Calculated properties

We ran HSE06 hybrid DFT on SrHgSi [P63/mmc] (+2.4% uniaxial strain along [0001], other dimensions held) and found that its calculated Eg is 0.00 eV.
We ran DFT-LDA on Al₂C₄Mo₃Nb₃ [#156] (remark: doubtful: it includes the strain energy of another functional's geometry) and found that its ΔEf is -0.31 eV atom⁻¹.
We ran r2SCAN+SOC on AlGeHf₂Si [#44] and found that its calculated Eg is 0.00 eV.
We ran HSE06 hybrid DFT on CoMn [#51] and found that its calculated Eg is 0.00 eV.
We ran rVV10 on Ag₂CdGeSe₂Te₂ [#42] (in the unit cell of Ag₂CdSiSe₂Te₂) and found that its calculated Eg is 0.00 eV.
We ran GGA-PBEsol on CoSn₃Y₂ [#8] and found that its resistivity ρ at 300 K is 75.5 μΩ-cm.
When VSe (vanadium monoselenide) [#194] (ε_biax = -2.4% in the (0001) plane, all other strains zero) is calculated with GGA-PBEsol (remark: not the ground state), the D(E) averaged from about 0.2 eV below to about 0.2 eV above EF is 1.139 states/eV per atom, the mean magnitude of the group velocity on the Fermi surface is 2.265 10⁵ m/s, the spin polarisation of the electronic states near the Fermi level is 37.63 %, the largest atomic spin magnetic moment is 1.524 Bohr magnetons, the E_strain is 9.072 meV per atom and the ⟨σ∥⟩ (tension positive) is -3.670 GPa.
We ran MACE-MPA-0 (machine-learned potential) on Rh2O3(II)-type gallium oxide (ε_biax = +1% in the (010) plane, all other strains zero) and found that its lowest q = 0 optical phonon frequency ν_opt (minus sign if imaginary) is 126.8 cm⁻¹.